Calculated properties

## Hg3As2Cl2 [P-1]
DFT (LDA) results
enthalpy of formation: -0.34 eV atom⁻¹